Computed values

orthorhombic Y₂CrO₅ [Pnma, #62] by r2SCAN+U → calculated min. direct gap 1.35 eV
monoclinic Pb₂PtPuO₆ [C2/m, #12] by r2SCAN → mean atomic volume 15.0 Å³ per atom
WMo2Mn5B2 [P4/mbm] by r2SCAN → number of electrons in occupied 5d states per W atom 5.0, barycentre of the filled part of the W 5d band referenced to the Fermi energy -3.07 eV, number of electrons in occupied 4d states per Mo atom 5.2, barycentre of the filled part of the Mo 4d band referenced to the Fermi energy -2.63 eV, number of electrons in occupied 3d states per Mn atom 5.7, barycentre of the filled part of the Mn 3d band referenced to the Fermi energy -2.51 eV
monoclinic In₆Ga₂Sn [C2/m, #12] by r2SCAN → reflectance at 450 nm 89 %, reflectance at 550 nm 89 %, reflectance at 633 nm 89 %, reflectance at 650 nm 89 %
monoclinic SrCa₂CdBr₈ [P2/m, #10] by r2SCAN+rVV10 → formation energy per atom -1.98 eV/atom
K2PtP2 [Cmcm] by r2SCAN with spin–orbit coupling → r2SCAN gap with SOC 0.65 eV
spinel manganese(II) chromite by r2SCAN+U shifted to the HSE06 gap → direct absorption onset at α = 10 μm⁻¹ 4.57 eV, direct absorption coefficient at 589 nm 0.00 per μm, theoretical maximum power conversion efficiency of a 0.5 μm thick solar cell from direct absorption 0.0 %
monoclinic SrMn₅Cl₁₂ [C2/m, #12] by r2SCAN+U+rVV10 → effective hole mass parallel to b 5.5 mₑ, mh* along a 5.5 mₑ
tetragonal MnPd₄In₃ [P4/mmm, #123] by r2SCAN → mean atomic volume 16.8 Å³ per atom
Sc4PtGa3 [Pmm2] by r2SCAN → C11 106 GPa, C12 83.7 GPa, C13 59.6 GPa, C22 154 GPa, C23 58.7 GPa, C33 183 GPa
Sc2Ni3RhSi4 [P-4m2] by r2SCAN → imaginary dielectric function ε2 (interband only) at 3 eV 14, imaginary dielectric function ε2 (interband only) at 5 eV 7.9
trigonal Ca₂CoGa₆ [P-3m1, #164] by r2SCAN → magnitude of e²qQ/h at the Co site 28.0 MHz, highest nuclear quadrupole resonance frequency of cobalt 5.99 MHz, EFG Vzz (Ga) -5.99 ×10²¹ V/m², Ga quadrupolar asymmetry parameter ηQ 0.20, magnitude of e²qQ/h at the Ga site 24.8 MHz, highest nuclear quadrupole resonance frequency of gallium 12.5 MHz
monoclinic Rb₃K₂AgF₆ [C2/m, #12] by r2SCAN → mean atomic volume 19.6 Å³ per atom
Mg6NiPd5 [Cmmm] by r2SCAN → small-sphere absorption in water over the 400–700 nm range 26 μm²/μm³, small-sphere absorption in water over the 700–1350 nm range 4.4 μm²/μm³
WFeSi [F-43m] by r2SCAN → energy above the convex hull 97 meV atom⁻¹, energy of cohesion 5.93 eV/atom, volumetric mass density 10.62 g cm⁻³, DFT+SOC formation energy -0.145 eV/atom
orthorhombic Ba₂OF₂ [Ibam, #72] by r2SCAN → Bader partial charge averaged over Ba sites 1.60 e, Bader partial charge averaged over O sites -1.45 e, Bader partial charge averaged over F sites -0.87 e
C8H24Cl2N2O [C2/c] by r2SCAN+rVV10 → C46 2.9 GPa
CeAuBi2 [P4/nmm] by r2SCAN+rVV10 → formation energy per atom -0.66 eV/atom
monoclinic Zr₃C₂N [C2/c, #15] by r2SCAN → modulus of rigidity (G) 185 GPa, Young's modulus E 443 GPa, Poisson ratio (ν) 0.20, volumetric mass density 6.77 g cm⁻³, modulus of hydrostatic compression 242 GPa, elastic anisotropy (universal index) 0.01
monoclinic Co(BF₄)F [C2/c, #15] by r2SCAN+U → hole effective mass along [001] 2.8 mₑ
orthorhombic FeScO₂Cl₂ [Pmm2, #25] by HSE06 → calculated band-gap energy 3.43 eV
monoclinic MgP₄ (magnesium tetraphosphide) [P2₁/c, #14] by r2SCAN → Pugh's ratio B/G 1.52, longitudinal acoustic velocity 6.92 km/s, transverse sound velocity 4.10 km/s, vm 4.54 km/s, Debye temperature θD 500 K, amorphous limit of the lattice thermal conductivity 1.2 W/mK
skutterudite Sn₃Ir₂Se₃ [R-3, #148] by r2SCAN → bulk modulus B0 104 GPa
tetragonal Y₃MgPd₄ [P4/mmm, #123] by r2SCAN → bulk modulus B0 94 GPa
hexagonal Mg₃Ga₃Sn [P6₃/m, #176] by r2SCAN → number of electrons in occupied 4s states per Ga atom 1.4, barycentre of the filled part of the Ga 4s band referenced to the Fermi energy -5.61 eV, number of electrons in occupied 4p states per Ga atom 2.3, barycentre of the filled part of the Ga 4p band referenced to the Fermi energy -3.89 eV, number of electrons in occupied 5s states per Sn atom 1.7, barycentre of the filled part of the Sn 5s band referenced to the Fermi energy -7.40 eV
tetragonal MgRhAu₂ [P4/mmm, #123] by r2SCAN → N(EF) with SOC 0.53 per eV per atom
trigonal ZnSnTeO₆ [P-31c, #163] by r2SCAN → bulk modulus B0 140 GPa
Ir2PdAl3 [P4/mmm] by r2SCAN → EFG Vzz (Pd) 1.93 ×10²¹ V/m², Pd quadrupolar asymmetry parameter ηQ 0.00, magnitude of e²qQ/h at the Pd site 30.8 MHz, highest nuclear quadrupole resonance frequency of palladium 9.24 MHz
orthorhombic MgPd₃Au₂ [Cmmm, #65] by r2SCAN → EFG Vzz (Mg) 0.16 ×10²¹ V/m², Mg quadrupolar asymmetry parameter ηQ 0.61, magnitude of e²qQ/h at the Mg site 0.783 MHz, highest nuclear quadrupole resonance frequency of magnesium 0.221 MHz
Ti4Fe3Ni [Pmmm] by r2SCAN → reflectance at 450 nm 50 %, reflectance at 550 nm 50 %, reflectance at 633 nm 53 %, reflectance at 650 nm 54 %
MgSc2Hf3N6 [C2/m] by r2SCAN → N(EF) with SOC 0.18 per eV per atom, spin-orbit-corrected cohesive energy E_coh 6.67 eV/atom
orthorhombic TiTaCr [Imma, #74] by r2SCAN → number of electrons in occupied 3d states per Ti atom 2.8, barycentre of the filled part of the Ti 3d band referenced to the Fermi energy -1.06 eV, number of electrons in occupied 5d states per Ta atom 4.2, barycentre of the filled part of the Ta 5d band referenced to the Fermi energy -1.86 eV, number of electrons in occupied 3d states per Cr atom 5.2, barycentre of the filled part of the Cr 3d band referenced to the Fermi energy -1.71 eV